Computed values

Task: estimate the r2SCAN result for ScIn2N3 in No. 71.
Answer: harmonic average of the effective mass of holes over crystal directions 0.453 m0

Q: What does LDA give for In2Al3As4Sb in No. 160?
A: The harmonic average of the effective mass of holes over crystal directions is 0.122 m0.